Computed values

As substituting for O (AsO) in monoclinic HfO₂ (P2₁/c) (threefold-coordinated O site, charge state +1, As relaxed off-site into an interstitial–vacancy-like configuration, free-carrier scattering neglected, defect concentration 1×10²⁰ cm⁻³) was studied in HSE06 (partly with r²SCAN force constants) + T-matrix and Boltzmann transport (remark: the same calculation in r2SCAN missed its lab check on dopants that give free carriers; the defect's scattering is probably a little low; the host's anharmonic force constants fit less well than usual), where its ⟨τ_ph-def⁻¹⟩ at 1.5 THz equals 23 ns⁻¹, its ⟨τ_ph-def⁻¹⟩ at 2 THz equals 100 ns⁻¹, its ⟨τ_ph-def⁻¹⟩ at 3 THz equals 91 ns⁻¹, its ⟨τ_ph-def⁻¹⟩ at 4 THz equals 99 ns⁻¹, its ⟨τ_ph-def⁻¹⟩ at 6 THz equals 140 ns⁻¹ and its ⟨τ_ph-def⁻¹⟩ at 8 THz equals 130 ns⁻¹. C on Si's site next to Ti on Si's site in beta-Si3N4 (P63/m) (in its lowest form at each charge) was studied in hybrid DFT (HSE06) (remark: not checked against measurements), where its ΔE^f (q = 0, hydrostatic, ΔV/V_0 = -1.5%) equals -119 meV, its ΔE^f (q = 0, hydrostatic, ΔV/V_0 = +1.5%) equals 111 meV, its change in defect formation energy at -2% biaxial strain in the (001) plane for charge state 0 equals -347 meV, its change in defect formation energy at +2% biaxial strain in the (001) plane for charge state 0 equals 245 meV, its formation enthalpy change of the defect in charge state 0 with uniaxial loading along [100] to -1% strain, preferred orientation equals -92 meV and its formation enthalpy change of the defect in charge state 0 with uniaxial loading along [100] to +1% strain, preferred orientation equals -39 meV. A Zn atom (neighbours O at 1.96, 2.04, 2.04 and 2.50 Å; H at 1.68 Å; nearest metal Zn at 2.94 Å; 1.68 Å from the defect) at an O vacancy holding two H (charge 0; as two H on metals; the missing O was bonded to 2 In and 2 Zn; nearest metals In at 2.0 Å, Zn at 2.1 Å, Zn at 2.2 Å, In at 2.9 Å and Ga at 3.1 Å) in amorphous mixed oxide of indium, gallium and zinc in the atomic proportions 1:1:4 was studied in HSE06 ΔSCF on r²SCAN geometries (remark: not checked against measurements; a learned potential made the glass), where its ΔBE(Zn 2p) relative to the Zn mean in the defect-free film equals 0.34 eV. The reaction Si-H* + Cu(acac)2 → Si-Cu(acac)* + Hacac (ligand exchange on a hydrogen-ended surface) on Si(100)-(2×1):H, one H per surface dimer atom (1.18 nm² surface cell) was studied in transition-state theory on r²SCAN+rVV10 (remark: not checked against measurements; crowded by its periodic images), where its log10[k(100 °C)/s⁻¹], starting from the adsorbed state equals -3.1, its log10[k(200 °C)/s⁻¹], starting from the adsorbed state equals 0.3, its log10[k(300 °C)/s⁻¹], starting from the adsorbed state equals 2.5 and its log10[k(400 °C)/s⁻¹], starting from the adsorbed state equals 4.0. A Sn atom (in C7H19N2Sn; bonded to 2 N and C, and to 2 O of the surface) of the adsorbed product of the step O-H* + Sn(iPr)(NMe2)3 → O-Sn(iPr)(NMe2)2* + HNMe2 on hydroxylated wurtzite ZnO(0001), with 5.6 bridging OH per nm² (coverage 0.92 per nm²) was studied in r²SCAN ΔSCF on r²SCAN+rVV10 geometries (remark: not checked against measurements; the slab has an unscreened polarization field; the product may have lower forms), where its core-level Sn 3d5/2 binding-energy shift (relative to Sn bonded to 3 N and C in gaseous Sn(iPr)(NMe2)3) equals -1.79 eV, its initial-state part of the Sn 3d5/2 shift (relative to Sn bonded to 3 N and C in gaseous Sn(iPr)(NMe2)3) equals -0.76 eV and its final-state (screening) part of the Sn 3d5/2 shift (relative to Sn bonded to 3 N and C in gaseous Sn(iPr)(NMe2)3) equals -1.03 eV. W substituting for In complexed with N substituting for O (WIn–NO) in InGaZnO₄ (P2/m) (Ga and Zn ordered in rows, charge +1, spin 1/2, on the In site with 6 O at a mean 2.19 Å and the O site with 1 Ga and 3 In at a mean 2.15 Å, about Cs symmetry, nucleus: W with 1 N at 1.80 Å and 5 O at 2.02 to 2.33 Å, part of the defect and with the most spin) was studied in DD-PBE0 on HSE06 geometries (remark: transition-metal guests' couplings missed their lab check; sensitive to the k-mesh; much of the isotropic part may be the PAW potential's error; the PAW potential made test molecules' isotropic parts too large; rough, as it's sensitive to the k-mesh; the orbital term is left out, and may be large; the isotropic part lacks core polarization), where its isotropic component of the ¹⁸³W hyperfine interaction equals -121 MHz. Within rev-vdW-DF2//r²SCAN+rVV10, the reaction Pd* + PEt3(g) → Pd(PEt3)* at a top Pd atom (originally bonded to 4 Cl) on α-PdCl₂ (110) (1.55 nm² surface cell) (remark: not checked against measurements) is found to have an energy of reaction for ligand uptake of -1.55 eV. An O atom (in C11H19O2; bonded to C, and to Cu of the surface; one of 2 alike) of reacted 2,2,6,6-tetramethyl-3,5-heptanedione (enol) (split into C11H19O2 (on Cu) and H (on O)) on clean Cu₂O(111) (areal coverage of 0.81 per square nanometer) was studied in HSE06 ΔSCF on r²SCAN+rVV10 geometries (remark: not checked against measurements; another termination may be more stable; the surface is metastable, as it has a lower form; includes a rearrangement of the slab; other products may be lower; less sure, as electrons probably drifted into a level that the hole pulls down), where its core-level O 1s binding-energy shift (relative to O bonded to C in gaseous Hthd) equals -0.19 eV. Within r²SCAN+rVV10, vanadium substituting for Mg in Mg₃CdTe₄ (P-43m) (alloy with ordered site occupancies) is found to have a number of unpaired electrons per defect of charge +1 of 2, a number of unpaired electrons per defect of charge 0 of 3, a V site-projected magnetic moment inside the PAW augmentation sphere, defect charge +1 of 2.04 μ_B and a V site-projected magnetic moment inside the PAW augmentation sphere, defect charge 0 of 2.58 μ_B. Within r²SCAN+rVV10, the band of the antisymmetric Hf-O stretch of O bonded to two Al and Hf (mixed with the Al-O stretch of O bonded to two Al and Hf; one mode per cell) at the reacting site after the step O-H* + O-Hf(OH)3* → (O)2Hf(OH)2* + H2O (earlier: HfCl4 binds at O-H and loses Cl as HCl, then H2O replaces the grafted group's Cl with OH, releasing HCl (three times)) on hydroxylated α-Al2O3(0001), with 15.3 bridging OH per nm² (1.4 nm² cell) (remark: not checked against measurements; the product may have lower forms; less sure, as it couples to atoms that were held) is found to have an IR intensity per cell with the field normal to the surface of 22 km/mol. Within DFT (PBEsol), the band of the bend of OH bonded to B and Hf (the higher in wavenumber of 2 such; one mode per cell) at the reacting site after the step B-O-H* + HfCl4 → B-O-HfCl3* + HCl (earlier: BCl3 binds at O-H and loses Cl as HCl, then H2O replaces the grafted group's Cl with OH, releasing HCl (twice)) on α-cristobalite SiO2(101) with 4.9 single silanols per nm² (1.6 nm² cell) (remark: such values missed their lab check in r2SCAN+rVV10; the product may have lower forms) is found to have a vibrational frequency in the harmonic approximation of 950 cm⁻¹. P substituting for Si (PSi) in sinoite (Si₂N₂O) (μ_tot(q = 0) = 1 μB, μ_tot(q = -1) = 0 μB) was studied in DD-r²SCAN (remark: one charge is never the lowest (negative U); it has rearranged away from the named sites; one vibration describes it poorly; such values missed their lab check), where its S_HR in charge state 0, from the geometry of charge state -1 equals 45, its effective phonon energy at charge 0, 0/-1 configuration coordinate equals 56 meV, its S_HR in charge state -1, from the geometry of charge state 0 equals 62, its effective phonon energy at charge -1, 0/-1 configuration coordinate equals 42 meV and its full width at half maximum of the emission band at 0 K for hole capture at charge -1 equals 0.54 eV. A random O atom in amorphous mixed oxide of indium, gallium and zinc in the atomic proportions 3:2:1 (non-defective) was studied in r²SCAN with a full core hole (remark: such values missed their lab check; a learned potential made the glass), where its normalized first moment of the O K-edge absorption spectrum over 528–548 eV (1 eV broadening, calibrated to the measured ZnO peak, 64-site average) equals 538.50 eV, its O K-edge absorption centroid (528–548 eV, 1 eV broadening, calibrated to the measured ZnO peak, minimum over 64 sites) equals 537.93 eV, its center of gravity of the O K-edge absorption spectrum between 528 and 548 eV (broadened by 1 eV, calibrated against the measured peak of ZnO, highest of 64 sites) equals 539.02 eV, its 1σ spread of the O K-edge absorption centroid over 64 sites equals 0.24 eV, its spectral centroid E_c of the O K-edge absorption over 528–548 eV at 1 eV broadening, calibrated using the measured ZnO peak and averaged over the 16 sites with 2 In + 1 Ga coordination equals 538.35 eV and its spectral centroid E_c of the O K-edge absorption over 528–548 eV at 1 eV broadening, calibrated using the measured ZnO peak and averaged over the 6 sites with 2 In + 2 Ga coordination equals 538.50 eV. Within harmonic transition-state theory on optB88-vdW//rev-vdW-DF2, the Langmuir–Hinshelwood step CH₃OH* + F* → CH₃O* + HF* on the (111) surface of Rh precovered with 9.9 F per nm² (surface cell area 1.01 nm²) (remark: the same calculation in rev-vdW-DF2 missed its lab check on clean surfaces' barriers; an adsorbed state may be short-lived) is found to have a log10 of the reverse reaction rate per site in s⁻¹ at unit coverages and 300 °C of 3.2. Within HSE06//r²SCAN+rVV10, the reaction O(surface) + F2(g) → 2 F(surface) + 1/2 O2(g) on fluorinated anatase TiO2(001), with 4.7 terminal F per nm², after replacing 2.3 O per nm² by 2 F each (1.28 nm² cell) (remark: not checked against measurements; a rebuilt layer, which a real surface needn't reach) is found to have a mean energy change of the reaction on going from zero to this coverage of -4.32 eV. an MFM capacitor at V = 0 (film: Pca21 ZrO₂ (001), both electrodes: W (110)) (8 cation planes thick, bcc W strained to fit the film, abrupt single-domain model, polarization counted from cubic fluorite, with 1/2 O removed and 1/2 F added for each outermost cation at its top interface, polarized toward the top interface, at the interface that the polarization points toward) was studied in r²SCAN+rVV10 (remark: not checked against measurements), where its signed distance from the film's outermost cation plane to its outermost oxygen atom (outward positive) equals 0.82 Å.